Simulation summary

- monoclinic Hg2SeBrCl (C2/m): r2SCAN+rVV10 principal EFG component V_zz at the Cl site 17.3 ×10²¹ V/m², EFG asymmetry parameter η at the Cl site 0.05, absolute value of eQV_zz/h at the chlorine nucleus 34.2 MHz, highest Cl NQR frequency 17.1 MHz
- trigonal Zr2CuZn6 (P-3m1): DFT-r2SCAN absorption cross section per unit volume of a small sphere in water from 400 to 700 nm 19 μm²/μm³, absorption cross section per unit volume of a small sphere in water from 700 to 1350 nm 5.1 μm²/μm³
- orthorhombic BaMgSi2 (Pnma): DFT-r2SCAN Ba 5d contribution to N(E_F) in states per eV per Ba atom 0.25, Si 3p contribution to N(E_F) in states per eV per Si atom 0.18
- orthorhombic Sc2ZrNiAg2Al3 (Amm2): DFT-r2SCAN average Bader volume per Sc atom 11.7 Å3, average Bader volume per Zr atom 15.9 Å3, average Bader volume per Ni atom 26.1 Å3, average Bader volume per Ag atom 28.1 Å3, average Bader volume per Al atom 12.8 Å3
- TaNi2Ru (I4/mmm): DFT-r2SCAN interband ε_2 at 0.5 eV 52, interband ε_2 at 0.75 eV 36, interband ε_2 at 1 eV 36, interband ε_2 at 1.25 eV 45, interband ε_2 at 1.5 eV 42, interband ε_2 at 2 eV 29
- monoclinic BaV2O6 (C2/m): r2SCAN shifted to the HSE06 gap refractive index extrapolated to infinite wavelength 2.17, electronic dielectric constant 4.72, index of refraction n for 589 nm light 2.26, static electronic birefringence 0.124, refractive-index anisotropy at 589 nm 0.139, V-number 18
- trigonal MnAmSbO6 (P-31c): r2SCAN+U formation energy -2.27 eV per atom
- monoclinic ordered Na0.5Li0.5GeF3 (C2/c): DFT-r2SCAN average partial charge on sodium by Bader partitioning 0.91 e, average partial charge on lithium by Bader partitioning 0.92 e, average partial charge on germanium by Bader partitioning 1.49 e, average partial charge on fluorine by Bader partitioning -0.80 e
- monoclinic AgCoF5 (C2/c): r2SCAN+U second-order elastic constant C46 -5.8 GPa
- tetragonal BaRuIrP2 (I-4m2): DFT-r2SCAN reflectance at a wavelength of 450 nm 35 %, reflectance at a wavelength of 550 nm 43 %, reflectance at a wavelength of 633 nm 47 %, reflectance at a wavelength of 650 nm 47 %
- trigonal MgRh3Ga2 (P-3m1): DFT-r2SCAN interband ε_2 at 0.5 eV 36, interband ε_2 at 0.75 eV 24, interband ε_2 at 1 eV 20, interband ε_2 at 1.25 eV 20, interband ε_2 at 1.5 eV 22, interband ε_2 at 2 eV 17
- LaZrSn (I4/mmm): DFT-r2SCAN unscreened free-electron (Drude) plasma energy 2.59 eV, lowest bare plasma energy over all polarisations 1.53 eV, lowest plasmon frequency 13.42 eV, solar absorptance α_s (opaque) 52 %, luminous transmittance of a 10 nm thick film 32 %, width of the photon-energy range with hyperbolic dispersion 0.00 eV
- YFeF6 (R-3): r2SCAN+U avg. spin mag. moment per Fe (own + induced) 5 μB
- rhombohedral In3Se4 (R-3m): r2SCAN+rVV10 dip position in the reflection spectrum 610 nm, reflectivity at the dip wavelength 24 %
- tetragonal Mg5Hf3 (P4/mmm): DFT-r2SCAN real relative permittivity (n² − k²) at 633 nm -24, Im(ε) at 633 nm 19
- rhombohedral LiBaB9O15 (R3c): DFT-HSE06 computed minimum direct energy gap 7.45 eV, computed band gap with SOC 7.45 eV
- tetragonal SrZn2AlSn (I4mm): DFT-r2SCAN formation energy -0.35 eV per atom
- trigonal CsKUCl6 (P-31c): r2SCAN+U shifted to the HSE06 gap refractive index extrapolated to infinite wavelength 1.56, electronic dielectric constant 2.44, index of refraction n for 589 nm light 1.58, static electronic birefringence 0.010, refractive-index anisotropy at 589 nm 0.011, V-number 37
- AgF (P21/m): DFT-r2SCAN absorption cross section per unit volume of a small sphere in water from 400 to 700 nm 6.7 μm²/μm³, absorption cross section per unit volume of a small sphere in water from 700 to 1350 nm 0.70 μm²/μm³
- monoclinic Mg4Cu2Ga3 (C2/m): DFT-r2SCAN average Bader volume per Mg atom 7.1 Å3, average Bader volume per Cu atom 22.7 Å3, average Bader volume per Ga atom 27.6 Å3
- monoclinic Li3Rh2IrO6 (C2/m): DFT-r2SCAN atomic volume 9.5 Å3/atom
- AlOCl (Pmmn): r2SCAN+rVV10 m_h* along b 0.87 mₑ, hole effective mass along [100] 3.0 mₑ, effective mass of holes in the c direction 14 mₑ
- monoclinic Mg16Al12Sn (Cm): DFT-r2SCAN formation energy -0.01 eV per atom
- monoclinic GdI4 (C2/m): r2SCAN+rVV10 principal EFG component V_zz at the Gd site 0.74 ×10²¹ V/m², EFG asymmetry parameter η at the Gd site 0.74, absolute value of eQV_zz/h at the gadolinium nucleus 22.9 MHz, highest Gd NQR frequency 12.4 MHz